Calculated properties

thermal ALD of CuAl2 on Al-terminated θ-CuAl2(001) from Cu(P(CH3)3)Cp, then Al(CH3CH(CH2)CH3)3, doses: 10 Pa for 2 s then 100 Pa for 10 s, with 5 s purges
functional: a mean-field microkinetic model on optB88-vdW//rev-vdW-DF2 (worse than guessing on published processes)
remark: this model missed its lab check; the precursor already loosens a ligand as it lands; the model has no sink for the precursor's carbon, so any that stays limits growth; saturation is unsure, as dense layers rebuild the surface; the cycles deposit an excess of the co-reactant's metal, off the film's composition, with solid C favoured; the amount may depend on the film's assumed reach; the co-reactant alone keeps depositing its own metal; not yet steady
net number of Al atoms deposited per unit area per cycle at 200 °C: 700 atoms/nm²

intermetallic IrAl in Pm-3m, neutral Ir vacancy defect (Vac_Ir)
functional: optB86b-vdW on r²SCAN geometries
remark: not checked against measurements
formation energy relative to bulk Ir: 0.57 eV

amorphous Ga2O3, O atom (bonded to 3 Ga; 3.10 Å from the defect) at an O vacancy with one H 2.3 Å away (charge -1; as H on metal; the missing O was bonded to 3 Ga; the metals nearest to the vacant site are Ga at 1.0 Å, Ga at 1.7 Å, Ga at 3.0 Å, Ga at 3.5 Å and Ga at 3.6 Å)
functional: r2SCAN
remark: not checked against measurements; a learned potential made the glass; metals trap two of the electrons; includes a lasting rearrangement of the glass; without the cell's charged background, about 0.2 eV higher per unit of positive charge; with the core hole its sign may differ
initial-state contribution to the O 1s binding energy shift from the average over O atoms in the defect-free film: -0.36 eV
initial-state oxygen 1s core-electron binding energy minus that of the same atom without the defect: -0.35 eV

clean Al(111) surface, C atom (in C6H18N3Sn; bonded to 3 H and N; one of 6 alike) of reacted Sn(NMe2)4 (split into C6H18N3Sn (on Al) and C2H6N (on Al)), coverage 0.91 per nm²
functional: RPBE ΔSCF on r²SCAN+rVV10 geometries
remark: not checked against measurements; other products may be lower
work-function-corrected C 1s binding energy shift (adsorbate-free surface Φ added) from C bonded to 3 H and N in tetrakis(dimethylamido)tin(IV) vapour: -1.50 eV

gallium zinc oxide (amorphous, 1 Ga per 1 Zn), Ga atom (neighbours O at 1.85, 1.92 and 1.96 Å; H at 1.54 Å; nearest metal Ga at 2.91 Å; 1.54 Å from the defect) at interstitial H (charge -1; as H on metal; nearest metals Ga at 1.5 Å, Zn at 2.8 Å, Zn at 2.9 Å, Ga at 3.1 Å and Ga at 3.2 Å)
functional: LAK on r²SCAN geometries
remark: such values missed their lab check; a learned potential made the glass; usually not the lowest form at this charge
⁷¹Ga quadrupolar coupling constant C_Q: -38.4 MHz
quadrupole asymmetry parameter η: 0.36

12-cation-layer α-Al2O3(10-10) slab (corundum, R-3c) in vacuum, indexed on a 4.8 × 4.8 × 13.0 Å cell, with 2 × (O replaced by 2 Cl) on each face per 62 Å² cell
functional: r²SCAN+rVV10
remark: not checked against measurements
avg. bond length of surface Cl (bound to 1 cation): 2.13 Å
mean q_Bader of surface Cl bound to 1 cation: -0.81 e
mean surface M–(μ_2-Cl) bond distance: 2.38 Å
⟨q_Bader⟩ of surface Cl_2c: -0.82 e
mean surface M–(μ_3-O) bond distance: 1.83 Å
⟨q_Bader⟩ of surface O_3c: -1.65 e

VAl3 in I4/mmm, D022 structure, in shear on (001) along [010], other stresses relaxed
functional: RPBE
remark: not checked against measurements; in r2SCAN an instability sets in before the peak
engineering shear strain γ at the ideal shear strength: 26.4 %

aluminum nitride (AlN), vacancy-O pair (Vac_N–O_N), charge -2, Cs symmetry, atom: the defect's O, with 3 Al as neighbours
functional: PBEsol at r²SCAN's lattice
ω_E (stiffest axis, all other atoms clamped): 609 1/cm

O vacancy decorated with 2 F near the interface of Al2O3 on an As-terminated In0.5Ga0.5As(001) substrate, 1.0 Å into the amorphous Al2O3 from interface 1, the upper As-terminated (001) face of In0.5Ga0.5As against Al2O3
functional: HSE06
remark: one site in one model; includes a wider rearrangement of the stack; not checked against measurements
binding energy (positive if bound) relative to 2 separate atoms of interstitial F 4.9 Å into the amorphous Al2O3 (Fermi level at the VBM of In0.5Ga0.5As): 2.74 eV
binding energy (positive if bound) relative to 2 separate atoms of interstitial F 4.9 Å into the amorphous Al2O3 (Fermi level at mid-gap of In0.5Ga0.5As): 2.22 eV
binding energy (positive if bound) relative to 2 separate atoms of interstitial F 4.9 Å into the amorphous Al2O3 (Fermi level at the CBM of In0.5Ga0.5As): 1.70 eV

non-crystalline In–Ga–Zn oxide with [In]:[Ga]:[Zn] = 3:2:1, O atom (bonded to 3 In and 1 Zn; 2.63 Å from the defect) at an O vacancy holding one H (charge -1; as H on metal; the missing O was bonded to 4 In; nearest metals In at 1.9 Å, In at 2.1 Å, In at 2.4 Å, In at 2.9 Å and Ga at 3.5 Å)
functional: r2SCAN
remark: not checked against measurements; a learned potential made the glass; it may ionize in a larger cell; metals trap two of the electrons, and in HSE06 such forms are almost never as stable as charge +1; without the cell's charged background, about 0.2 eV higher per unit of positive charge; with the core hole its sign may differ
initial-state contribution to the O 1s binding energy shift from the average over O atoms in the defect-free film: -0.25 eV
initial-state oxygen 1s core-electron binding energy minus that of the same atom without the defect: -0.05 eV

bixbyite In2O3 in Ia-3, Pd substitutional on In (Pd_In), S6-symmetric In site, charge +1
functional: PBEsol (partly with r²SCAN force constants) + T-matrix
remark: not checked against measurements; the defect's scattering is probably a little low; a charged defect's resonance can depend on the cell's size
ν_res, lowest resonant scattering frequency of phonons, sharp or broad, from phase shifts: 4.6 THz

single H_Ti substitution 2.2 Å below the (100) surface of TiN, H sits at the side of the vacancy, whose formation is included
functional: rev-vdW-DF2
remark: this method missed its lab check on pure metals
substitution energy E_sub, H on Ti site, μ_H = ½ μ(H2, gas), μ_Ti = μ(bulk Ti): 3.44 eV

monoclinic P21/c HfO2 with 6.25% cation-site Lu doping and 1.56% of O sites vacant for charge compensation, clamped to the polar phase's (111) plane at 0% biaxial strain, in its own lowest orientation, one quasi-random Hf30Lu2O63 cell
functional: PBEsol
remark: not checked against measurements; the monoclinic phase is strongly distorted
film energy relative to the polar orthorhombic phase (Pca2_1) film: 38.5 meV per formula unit

ordered Hf0.5Zr0.5O2 in Pc, Si-La pair (Si_Hf–La_Hf), polar orthorhombic phase, Hf and Zr in alternate (001) planes, charge 0, spin 1/2, about C1 symmetry, nucleus: Hf with 7 O at 2.07 to 2.20 Å, 2.14 Å from the atom with the most spin
functional: HSE06
remark: a lower, rearranged state exists; the isotropic part lacks core polarization
principal component of A(¹⁷⁷Hf) with the smallest absolute value: -13.5 MHz
principal component of A(¹⁷⁷Hf) with the second-largest magnitude: -14.0 MHz
¹⁷⁷Hf HFC principal value A_ii (greatest in magnitude): -15.3 MHz

gallium zinc oxide (amorphous, 2 Ga per 1 Zn), Zn atom (bonded to 4 O at 1.89 to 2.00 Å), defect-free, quenched sample 8
functional: HSE06 on r²SCAN geometries
remark: such values missed their lab check; a learned potential made the glass; the sign means little, as η is near 1
nuclear quadrupole coupling constant C_Q of ⁶⁷Zn: 20.7 MHz

Rh(acac)3* on Rh(211) with 4.5 Si* per nm², 1.78 nm² cell, acac: acetylacetonate
functional: RPBE//rev-vdW-DF2
remark: the same calculation in rev-vdW-DF2 missed its lab check on clean surfaces
ΔE_ads (negative for stable adsorption): 0.94 eV
ΔΔE_ads vs. clean surface (positive = weaker binding): 0.91 eV

hydroxylated monoclinic HfO2(001), with 7.6 bridging OH per nm², surface Hf atom (bonded to 6 O, and to N of the adsorbate; 1.0 Å below the adsorbate-free surface's top heavy atom) beside intact adsorbed HfCp(NMe2)3, coverage 0.95 per nm²
functional: r²SCAN ΔSCF on r²SCAN+rVV10 geometries
remark: its lab check passed, but had no case like this; partly dissociated, with a bond stretched by over 18%; at best metastable, as a reacted form is lower; less sure for a transition metal in a compound
Hf 4f7/2 chemical shift referenced to the substrate's own Hf 4f7/2 line: 0.04 eV
initial-state Hf 4f7/2 chemical shift referenced to the substrate signal: 0.05 eV
final-state relaxation term in BE(Hf 4f7/2) − BE(substrate Hf 4f7/2): -0.01 eV

gas-phase addition MoO2Br2 + SiCl(CH3)3 → MoO(Si(CH3)3(O))Br2Cl
functional: ωB97M-V//ωB97X-D3(BJ)
Eckart-barrier tunneling enhancement factor at the highest saddle point at 100 °C: 1
Eckart-barrier tunneling enhancement factor at the highest saddle point at 200 °C: 1
Eckart-barrier tunneling enhancement factor at the highest saddle point at 300 °C: 1
Eckart-barrier tunneling enhancement factor at the highest saddle point at 400 °C: 1

Si, C interstitial (C_i), net spin 0 μB at charge 0 and 1 μB at charge -1
functional: HSE06
mass-weighted displacement ΔQ between charge states 0 and -1: 1.69 amu^½ Å
maximum ionic displacement between the 0 and -1 charge states: 0.29 Å

dysprosium oxide (Dy2O3) in Ia-3, Ti substitutional on Dy (Ti_Dy), on the 8a site with 6 O neighbours at a mean 2.28 Å, in the growth that favours it most, with chemical potentials relative to the elements of -0.62 eV for Ti and -1.96 eV for Dy
functional: r²SCAN with HSE06 band edges
remark: the guest's 4f shell is frozen; not checked against measurements
defect formation energy of the +1 charge state for E_F at the valence band edge: -3.00 eV
defect formation energy of the 0 charge state for E_F at the valence band edge: 0.95 eV
midgap formation energy: -0.27 eV

RuF5 on Si-precovered (14.4 Si/nm²) Ru/Si-terminated CsCl-type RuSi(110), 0.97 nm² cell
functional: r²SCAN+rVV10//rev-vdW-DF2
remark: the same calculation in rev-vdW-DF2 missed its lab check on clean surfaces; an adsorbed state may be short-lived; it may split as it lands
ΔE_ads (negative for stable adsorption): -5.37 eV

rocksalt PbSe in Fm-3m, H interstitial (H_i)
functional: DD-RSH-CAM
remark: a charge may not be stable; spin-orbit coupling matters here, and is left out; this method missed its lab check
E(+/−) - E_VBM: 0.53 eV
E_CBM - E(+/−): 0.01 eV

AlCl3* → AlCl2* + Cl* step on Al-terminated RuAl(100) at an acetylacetonate (acac) precoverage of 2.5 nm⁻², 1.61 nm² cell, acac: acetylacetonate
functional: rev-vdW-DF2
remark: this method missed its lab check on clean surfaces' barriers; the saddle has no imaginary mode on a rigid slab
E_a from the adsorbed reactant: 0.77 eV

a free-standing (10-10) film of 4 cation layers cut from hexagonal (P-3m1) La2O3, indexed on a 3.9 × 3.9 × 6.1 Å cell, 2×1 cell, with 5 H2O taken up on each face per 48 Å² cell
functional: PBEsol on r²SCAN+rVV10 geometries
remark: the same calculation in r2SCAN+rVV10 missed its lab check; the bare film is only metastable
E_ads per H2O on the clean slab (negative if exothermic): -1.402 eV